Computed values

homogeneous gas reaction in which ZrCl4 and AlH(CH3)2 swap ligands to yield ZrHCl3 and Al(CH3)2Cl by ωB97X-D3(BJ) -> Zr-H distance (new bond, first product) 1.82 angstrom, Mayer bond order (MBO) of the newly formed Zr–H bond in the first product 0.98, Hirshfeld atomic charge of zirconium in product 1 0.64 e, length of the newly formed Al–Cl bond in the second product 2.11 angstrom, MBO of the newly formed Al–Cl bond in product 2 1.14, Hirshfeld charge at the Al center of the second product 0.58 e
gaseous ZrH, name: zirconium monohydride by ωB97X-D3(BJ) (remark: a ground state's spin is unsure) -> d(Zr–H) 1.877 angstrom
the gas-phase ligand exchange ZrCl4 + AlH3 → ZrHCl3 + AlH2Cl by ωB97X-D3(BJ) -> Zr-H distance (new bond, first product) 1.82 angstrom, Mayer bond order (MBO) of the newly formed Zr–H bond in the first product 0.98, Hirshfeld atomic charge of zirconium in product 1 0.64 e, length of the newly formed Al–Cl bond in the second product 2.10 angstrom, MBO of the newly formed Al–Cl bond in product 2 1.18, Hirshfeld charge at the Al center of the second product 0.52 e
gaseous ZrHCl3 by PBE0-D3(BJ) -> Zr-H internuclear separation (center-ligand) 1.824 angstrom, Zr-Cl internuclear separation (center-ligand) 2.316 angstrom, intrinsic atomic orbital partial charge on the central zirconium 1.24 e, central-atom Zr charge from Bader charge analysis 2.30 e
gaseous ZrH(NMe2)3 by PBE0-D3(BJ) -> Zr-H internuclear separation (center-ligand) 1.895 angstrom, Zr-N internuclear separation (center-ligand) 2.027 angstrom, intrinsic atomic orbital partial charge on the central zirconium 1.26 e, central-atom Zr charge from Bader charge analysis 2.29 e